Calculated properties

amorphous mixed oxide of indium, gallium and zinc in the atomic proportions 2:1:1, Ga atom (bonded to 4 O; 3.73 Å from the defect) at an O vacancy holding one H (charge -1; as H on metal; the missing O was bonded to 1 In, 1 Ga and 1 Zn; nearest metals Ga at 1.5 Å, In at 1.8 Å, Zn at 2.1 Å, In at 3.6 Å and In at 3.6 Å) by r²SCAN (remark: not checked against measurements; a learned potential made the glass; it may ionize in a larger cell; metals trap two of the electrons, and in HSE06 such forms are almost never as stable as charge +1; without the cell's charged background, about 0.2 eV higher per unit of positive charge; with the core hole its sign may differ) → initial-state Ga 1s binding-energy shift (relative to its element's mean in the defect-free film) 0.08 eV, initial-state Ga 1s binding-energy shift (relative to the same atom without the defect) 0.04 eV
amorphous In-Zn-O with In:Zn = 1:5, O atom (bonded to 2 In and 2 Zn; 2.63 Å from the defect) at an O vacancy (charge +2; the missing O was bonded to 2 In and 2 Zn; nearest metals In at 2.2 Å, Zn at 2.2 Å, In at 2.4 Å, Zn at 2.5 Å and Zn at 3.2 Å) by r²SCAN (remark: not checked against measurements; a learned potential made the glass; the structure isn't a minimum in HSE06; without the cell's charged background, about 0.2 eV higher per unit of positive charge; with the core hole its sign may differ) → initial-state O 1s binding-energy shift (relative to its element's mean in the defect-free film) 0.35 eV, initial-state O 1s binding-energy shift (relative to the same atom without the defect) 0.61 eV
amorphous In-Ga-O with In:Ga = 1:5, O atom (bonded to 3 Ga; 3.22 Å from the defect) at an O vacancy holding one H (charge +1; as H on metal; the missing O was bonded to 3 Ga; nearest metals Ga at 1.8 Å, Ga at 2.0 Å, Ga at 2.1 Å, Ga at 3.1 Å and Ga at 3.6 Å) by r²SCAN (remark: such values missed their lab check; a learned potential made the glass) → quadrupole coupling C_Q of ¹⁷O 5.96 MHz, field-gradient asymmetry η 0.40
oxidation of the Si-C linkage of Si(OH)2F-CH2SiH3 (a SiC or SiCO cluster model) by H2O2 in aqueous solution, 3 additional explicit water molecules, 1 M etchant, stepwise oxidation by ωB97M-V/SMD//B3LYP-D4 (remark: this method missed its lab check; the change with temperature is unreliable; probably too high, as this functional overestimates saddles with a long O-O bond) → Gibbs energy barrier at 80 °C (largest rise from the reactants or any minimum reached first) 155.0 kJ/mol, log10 of the Eyring rate per bond in s⁻¹ (80 °C, 1 mol/L of etchant) -10.1